{"formula": "CuCd2GaTe4", "sg": "I-42m, #121", "xc": "r²SCAN and r²SCAN+rVV10", "high-frequency relative permittivity": 9.47, "ionic contribution to the dielectric constant": 2.58, "RI": 3.08, "optical anisotropy Δn": 0.032, "reflectivity below the band gap": 0.260, "electronic polarisability [Å³ per formula unit]": 43.1}
{"formula": "Ga4SnS7", "sg": "Pc", "xc": "DFT-r2SCAN", "high-frequency relative permittivity": 5.55, "ionic contribution to the dielectric constant": 8.40, "RI": 2.36, "optical anisotropy Δn": 0.111, "reflectivity below the band gap": 0.163, "electronic polarisability [Å³ per formula unit]": 40.5}
{"formula": "1:2 ordered perovskite barium magnesium niobate", "case": "for T = 600 K", "xc": "DFT-r2SCAN", "lattice contribution to the thermal conductivity parallel to a [W/mK]": 2.9, "κ_L,b [W/mK]": 2.9, "lattice part of the thermal conductivity along c [W/mK]": 2.6}
{"formula": "Ga2Te3", "sg": "Cc", "case": "electrons", "xc": "HSE06 with spin–orbit coupling", "maximum PF/τ at 300 K [×10¹⁰ W/(m K² s)]": 14, "maximum PF/τ at 600 K [×10¹⁰ W/(m K² s)]": 44, "maximum PF/τ at 900 K [×10¹⁰ W/(m K² s)]": 75}
{"formula": "HgCd2O3", "sg": "Imm2", "case": "electrons", "xc": "HSE06 with spin–orbit coupling", "absolute Seebeck coefficient S(T = 900 K) at doping level N = 1e+18 cm⁻³ [μV K⁻¹]": -134, "absolute Seebeck coefficient S(T = 900 K) at doping level N = 1e+19 cm⁻³ [μV K⁻¹]": -137, "absolute Seebeck coefficient S(T = 900 K) at doping level N = 1e+20 cm⁻³ [μV K⁻¹]": -71}
{"formula": "Ba2InGaO5", "sg": "Imma", "xc": "DFT-r2SCAN", "vibrational contribution to the free energy at 50 K [meV per atom]": 50, "vibrational contribution to the free energy at 100 K [meV per atom]": 47, "vibrational contribution to the free energy at 200 K [meV per atom]": 33, "vibrational contribution to the free energy at 298 K [meV per atom]": 10, "vibrational contribution to the free energy at 600 K [meV per atom]": -100, "vibrational contribution to the free energy at 1000 K [meV per atom]": -303}
{"formula": "BiMnS2Br", "sg": "C2/m, #12", "xc": "DFT-r2SCAN", "magnetic moment per atom [Bohr magnetons per atom]": 0.0}
{"formula": "LaPd2Ge2", "sg": "I4/mmm, #139", "xc": "DFT-r2SCAN", "remark": "without LO-TO splitting", "highest optical phonon frequency at Γ [1/cm]": 218}